With DD-PBE0 on HSE06 geometries, we obtain for the Nb_Sn-Al_Sn associate in rutile O2Sn (charge +1, spin 1/2, about Cs symmetry, nucleus: Sn with 6 O at 2.03 to 2.25 Å, 2.25 Å from the atom with the most spin) a Voronoi atomic spin population ρ of -0.006 electrons.

With RPBE//r2SCAN+rVV10, we obtain for the reaction AlCl3 → AlCl2* + Cl* (dissociative adsorption) on clean tungsten (110) surface (A = 1.13 nm² per surface cell) (remark: r2SCAN+rVV10 missed its lab check on barriers) a ΔE‡ (from the adsorbed state) of 0.03 eV, a transition state energy with respect to the isolated reactants of -1.35 eV and a reverse barrier height Eb,rev of 0.13 eV.

With HSE06 on r2SCAN+rVV10 geometries, we obtain for a free-standing (001) film of 2 cation layers cut from tetragonal (P42/nmc) HfO2 (indexed on a 3.6 × 3.6 × 5.2 Å cell, with 2 H2O taken up on each face per 25 Å² cell) (remark: not checked against measurements; it may have no barrier to the lower form; sensitive to the arrangement of H; only metastable; the k-mesh can miss a band edge) a χ (from bulk CBM, face with higher E_vac) of 0.34 eV and an EA (bulk band edge, lower-vacuum-level surface) of -0.17 eV.

With RPBE//r2SCAN+rVV10, we obtain for the reaction Zn* + Hdmae(g) → Zn(dmae)* + H* (on O) (dmae = 2-dimethylaminoethoxide) at a top Zn atom (originally bonded to 3 O) on wurtzite-type ZnO(10-10), clean surface (surface area of 1.34 nm² per cell) (remark: not checked against measurements) a ΔE_uptake of the ligand of -0.95 eV.

With r2SCAN+rVV10, we obtain for a lone Rh adatom on stepped Al(111) at the B step (triangular microfacet) (remark: this method missed its lab check on barriers; the adatom is metastable, as it's lower once it enters or rearranges the surface) an Ea for hopping on the upper terrace of 0.163 eV, a step-edge crossing barrier for a downward hop, referenced to the adatom at the upper edge of 0.606 eV, a ΔEES for the hopping mechanism, ETS(descent) − ETS(terrace) of 0.568 eV, an energy barrier for an adatom at the upper step edge to descend by exchange with a step-edge atom of 0.021 eV and a step-edge (Ehrlich–Schwoebel) barrier for interlayer exchange, descent saddle minus terrace saddle of -0.017 eV.

Calculations on the oxidative reaction of CH3C(O)OOH with the Si–Si linkage of the silicon model cluster Si(OH)3–SiH2SiH3 in aqueous medium (explicit solvation by 3 extra waters, 1 molar etchant, oxidation in more than one elementary step) with PBE0-D3(BJ)/SMD//B3LYP-D4 (remark: this method missed its lab check) yield a ΔG‡ at 25 °C (maximum rise in G from the reactants or any prior minimum) of 64.4 kJ/mol and a log10 of the per-bond transition state theory rate in s⁻¹ at 25 °C in 1 M etchant of 1.5.

With r2SCAN, we obtain for an O atom (bonded to 1 In, 1 Ga and 2 Zn; 2.72 Å from the defect) at an O vacancy (charge 0; the missing O was bonded to 1 In, 1 Ga and 2 Zn; nearest metals Ga at 1.4 Å, Zn at 1.6 Å, Zn at 1.7 Å, In at 2.7 Å and Zn at 3.3 Å) in amorphous In-Ga-Zn oxide (In:Ga:Zn = 5:1:6) (remark: not checked against measurements; a learned potential made the glass; with the core hole its sign may differ) an initial-state chemical shift of the O 1s binding energy from its mean in the defect-free film of 0.57 eV and an initial-state chemical shift of the O 1s XPS binding energy from the same atom's defect-free value of -0.01 eV.

Calculations on the band of the Al-O stretch of OH bonded to Al (2 modes per cell) at the reacting site after the step O-H* + MoO2Cl2 → O-MoO2Cl* + HCl on saturated AlN(10-10) with one Al–OH bond per topmost Al and one N–H bond per topmost N (in-plane cell area of 0.9 nm²) with r2SCAN+rVV10 (remark: the product may have lower forms) yield a mean internuclear distance r of the bonds taking part in the stretch of 1.730 Å, an axial component of the bond's Cartesian interatomic force constant of 19.8 eV/Å² and a contribution of the assigned motion to the band of 69 %.

With r2SCAN, we obtain for Ga at the Σ7 (21-30)[0001] symmetric tilt grain boundary in hcp Ru (one solute atom per 0.61 nm²) (remark: not checked against measurements; the host has moments that may be an artifact) a free-surface segregation energy, ΔE_seg^FS, relative to substitutional solute in bulk Ru, for the lowest-energy site on either fracture surface (negative = segregation favored) of -1.96 eV.

With HSE06-D3(BJ)//r2SCAN+rVV10, we obtain for the reaction Zr* + 4 F* + Hdmae(g) → Zr vacancy + ZrF3(dmae)(g) + HF(g) (dmae = 2-dimethylaminoethoxide) at a top Zr atom (originally bonded to 6 F; already out on the surface, 6.4 Å from its lattice site) on fluorinated monoclinic ZrO2(-111), with 18.0 F per nm² (in a rebuilt form of the surface, 1.33 nm² cell) (remark: r2SCAN+rVV10 missed its lab check on which materials etch; the surface has many rebuilt forms, and lower ones may exist; the surface is metastable, as it has a lower form) an overall energy of reaction per atom etched of 2.21 eV.

With r2SCAN ΔSCF on r2SCAN+rVV10 geometries, we obtain for a C atom (bonded to 3 C) of intact adsorbed Pt(MeCp)Me3 on pristine GaAs (110) facet (adsorbate coverage of 0.74 per nm²) (remark: not checked against measurements; partly dissociated, with a bond stretched by over 18%) a core-level C 1s binding-energy shift (relative to C bonded to 3 C and Pt in gaseous Pt(MeCp)Me3) of -1.30 eV, an initial-state part of the C 1s shift (relative to C bonded to 3 C and Pt in gaseous Pt(MeCp)Me3) of 0.34 eV and a final-state (screening) part of the C 1s shift (relative to C bonded to 3 C and Pt in gaseous Pt(MeCp)Me3) of -1.64 eV.

Calculations on H2 dissociation (H2* → 2 H*) on Mo(110) with 2.3 preadsorbed acac ligands per nm² (1.75 nm² cell, acac: acetylacetonate) with rev-vdW-DF2 (remark: this method missed its lab check on clean surfaces' barriers; the layer has a lower arrangement that the search missed; the clean surface's cell may differ in width) yield a transition-state energy relative to that on the clean surface, both referenced to the gas phase of 0.00 eV.

With HSE06, we obtain for an added O atom (bonded to 2 Si at 1.61 to 1.62 Å with an angle of 121°; 2.9 Å into the amorphous Si3N4 from the interface) at interstitial O (charge 0; 2.9 Å into the amorphous Si3N4 from the interface) in a stack of SiO2/Si3N4 (remark: one small model of the interface; atoms move off their sites) a q_IAO(O) in the ground state of -0.90 e.

Calculations on the aqueous-phase reaction of H3PO4, aided by H3O⁺, with the silicon nitride model compound Si(NHSiH3)(NH2)2-NHSiH3 to break the Si–N bond (explicit solvation by 3 extra waters, 1 molar etchant in preassociated form, associative channel) with LC-ωPBE-D3(BJ)/SMD//B3LYP-D4 (remark: this method missed its lab check; the change with temperature is unreliable; probably overstates the barrier, as another protonated group would leave first; ωB97M-V's Si-N barriers are far below those from measured etch rates) yield a log10 k (Eyring, per bond, k in s⁻¹, 80 °C, 1 M preassociated etchant) of 6.9 and a log10 k (Eyring, per bond, k in s⁻¹, 160 °C, 1 M preassociated etchant) of 8.2.

Calculations on the reaction Ge-S + HBr → Ge-Br + H-S of one molecule with one Ge-S bond in amorphous GeS2 (mean over 3 typical bonds) with PBE0-D3(BJ) on r2SCAN+rVV10 geometries (remark: the same calculation in r2SCAN+rVV10 missed its lab check on reaction energies; a learned potential made the glass) yield a ΔEr with respect to the isolated gas molecule and the empty glass host (exothermic if < 0) of -0.11 eV.

With HSE06 on r2SCAN geometries, we obtain for an In atom (bonded to 5 O; 2.87 Å from the defect) at an O vacancy holding two H (charge 0; as two H on metals; the missing O was bonded to 3 In and 1 Zn; nearest metals Zn at 2.3 Å, In at 2.3 Å, In at 2.4 Å, In at 2.5 Å and In at 3.0 Å) in non-crystalline In–Ga–Zn oxide with [In]:[Ga]:[Zn] = 1:3:6 (remark: such values missed their lab check, which had only other elements; a learned potential made the glass) a quadrupole coupling constant C_Q of ¹¹⁵In of 149 MHz.